| Crystal | Space group | System | experiment | Method | Result |
|---|---|---|---|---|---|
| Ga | Fm-3m | no spin | Ga (Cmce): cohesive energy = 277 kJ/mol (atomisation enthalpy); Ga (orthorhombic, Cmce): density = 5.9 g/cm³ (293 K) | r2SCAN | crystallographic density D_x 6.47 g/cm^3; crystal binding energy relative to isolated atoms 2.70 eV atom⁻¹; DOS(E_F) 0.40 per eV per atom |
| AgGaMg2Se4 | I-42m | - | - | r2SCAN+rVV10 | crystallographic density D_x 4.46 g/cm^3; decomposition energy (negative if stable) 17 meV atom⁻¹; crystal binding energy relative to isolated atoms 3.56 eV atom⁻¹ |
| BPSi62 | P-43m | spin polarisation off | - | r2SCAN | crystallographic density D_x 2.33 g/cm^3; crystal binding energy relative to isolated atoms 4.67 eV atom⁻¹ |
| Ruddlesden–Popper O7Sr3Ti2 | - | - | - | r2SCAN+rVV10 | crystallographic density D_x 5.09 g/cm^3; decomposition energy (negative if stable) -2 meV atom⁻¹; crystal binding energy relative to isolated atoms 6.43 eV atom⁻¹ |
| H4Li3Pd2 | I4/mmm | - | - | r2SCAN | crystallographic density D_x 5.01 g/cm^3; decomposition energy (negative if stable) 75 meV atom⁻¹; crystal binding energy relative to isolated atoms 2.83 eV atom⁻¹; DOS(E_F) 0.13 per eV per atom |
| Bi3LaS6 | P2_1/m | - | - | r2SCAN+rVV10 | crystallographic density D_x 6.45 g/cm^3; decomposition energy (negative if stable) 17 meV atom⁻¹; crystal binding energy relative to isolated atoms 4.00 eV atom⁻¹ |
| CuCdGaS3 | I-42d | - | - | r2SCAN+rVV10 | crystallographic density D_x 4.63 g/cm^3; decomposition energy (negative if stable) 23 meV atom⁻¹; crystal binding energy relative to isolated atoms 3.67 eV atom⁻¹ |
| half-Heusler CaLiP | - | - | - | r2SCAN | crystallographic density D_x 1.90 g/cm^3; decomposition energy (negative if stable) 90 meV atom⁻¹; crystal binding energy relative to isolated atoms 3.46 eV atom⁻¹ |
| BBe2FO3 | R-3c | - | - | r2SCAN | crystallographic density D_x 2.24 g/cm^3; decomposition energy (negative if stable) -54 meV atom⁻¹; crystal binding energy relative to isolated atoms 6.32 eV atom⁻¹ |
| Cu2O7Sr4 | P2_1/c | - | - | r2SCAN+U+rVV10 | crystallographic density D_x 5.50 g/cm^3; decomposition energy (negative if stable) -6 meV atom⁻¹ |
| Ba2LaO6Re | Fm-3m | - | - | r2SCAN | crystallographic density D_x 7.22 g/cm^3; decomposition energy (negative if stable) 41 meV atom⁻¹; crystal binding energy relative to isolated atoms 6.07 eV atom⁻¹; DOS(E_F) 0.42 per eV per atom |
| NbSiTi2 | Cmcm | - | - | r2SCAN | crystallographic density D_x 5.51 g/cm^3; decomposition energy (negative if stable) 26 meV atom⁻¹; crystal binding energy relative to isolated atoms 5.62 eV atom⁻¹; DOS(E_F) 0.66 per eV per atom |
| MgSe4Y2 | Fd-3m | - | - | r2SCAN | crystallographic density D_x 4.37 g/cm^3; decomposition energy (negative if stable) 2 meV atom⁻¹; crystal binding energy relative to isolated atoms 4.85 eV atom⁻¹ |
| B2 CaCd | Pm-3m | - | - | r2SCAN | crystallographic density D_x 4.55 g/cm^3; crystal binding energy relative to isolated atoms 1.95 eV atom⁻¹; DOS(E_F) 0.592 per eV per atom |
| HfNbSn | I4/mmm | - | - | r2SCAN | crystallographic density D_x 10.34 g/cm^3; decomposition energy (negative if stable) -2 meV atom⁻¹; crystal binding energy relative to isolated atoms 5.70 eV atom⁻¹; DOS(E_F) 0.42 per eV per atom |
| zincblende CdTe | - | spin polarisation off | CdTe (zincblende, F-43m): density = 5.87 g/cm³; CdTe (β, F-43m): cohesive energy = 2.08 eV per atom (298 K) | r2SCAN+rVV10 | crystallographic density D_x 5.75 g/cm^3; crystal binding energy relative to isolated atoms 2.43 eV atom⁻¹ |